Calculated properties

Within HSE06 (relaxed in HSE06) + transition-state theory with r2SCAN prefactors, interstitial H in amorphous InGaZnO4 (cooled at 270 K/ps) (168-atom sample no. 2) (remark: a learned potential made the glass; the activation energy is too high, to judge by measurements) is found to have an E$_{a}$ from an Arrhenius fit of the defect diffusivity over 100–400 °C, charge state +1 of 1.56 eV and a log10 D$_{0}$ (cm²/s), q = +1, 100–400 °C of -1.1.
amorphous indium gallium zinc oxide (In:Ga:Zn = 1:1:4 in atomic ratio) with interstitial hydrogen (mean over samples) was studied in DD-PBE0 + transition-state theory with r2SCAN prefactors (remark: a learned potential made the glass; the activation energy is too high, to judge by measurements), where its E$_{a}$ from an Arrhenius fit of the defect diffusivity over 100–400 °C, charge state +1 equals 1.19 eV.